DFT results

formula, space group, case, experiment, theory, remark, result
baddeleyite TiO2, -, -, density 4.72 g/cm³ (akaogiite), r2SCAN, -, cell parameter a 4.804 Å; lattice parameter b 4.866 Å; lattice constant c 5.041 Å; calculated density 4.570 g cm⁻³; average nearest-neighbor distance 1.906 Å; β angle of the conventional unit cell 99.87 °
half-Heusler SnRhTa, -, "biaxial ε_∥ = +1.5%, (001) plane", -, PBE0, -, computed band-gap energy 2.2 eV
orthorhombic ZnHg2CdTe2S2, Amm2, -, -, vdW-DF3-opt2, doubtful: it includes the strain energy of another functional's geometry, ΔE_mix vs. Amm2 CdHg2ZnTe4 and Amm2 CdHg2ZnS4 38.90 meV per atom
tetragonal SnAg2Cu, I4/mmm, -, -, r2SCAN, -, calculated density 9.536 g cm⁻³; average nearest-neighbor distance 2.859 Å; cell parameter a 4.044 Å; lattice constant c 8.477 Å; ⟨d⟩ from the Sn site to its 12 NNs 2.906 Å
trigonal Cd3MgSeTe3, P3m1, uniaxial [11-20] strain of +1.5%, -, r2SCAN, -, computed band-gap energy 1.0 eV
Sc2HfGa, P4/mmm, -, -, SevenNet-l3i5 (machine-learned potential), without LO-TO splitting, highest-frequency Γ mode without LO–TO splitting 178 cm^-1
Nb5Ag, P4/mmm, on the lattice of Nb5Cu, -, HSE06, -, computed band-gap energy 0.0 eV
BeO, P42/mnm, -, "a = 4.75, c = 2.74 Å (β), density 2.69 g/cm³ (beta, tetragonal)", r2SCAN, -, cell parameter a 4.604 Å; lattice constant c 2.683 Å; calculated density 2.921 g cm⁻³; average nearest-neighbor distance 1.614 Å; minimum distance from Be to its nearest neighbors 1.614 Å; first-shell Be bond distance (max.) 1.669 Å